## GeNbPt2 (Pmma, #51)
DFT (r2SCAN) results
mean atomic volume: 17 Å^3/atom

## YBiTe (I4/mmm)
r2SCAN+rVV10 results
minimum Bi–Bi interatomic distance: 3.08 angstrom
closest Y–Te contact distance: 3.16 angstrom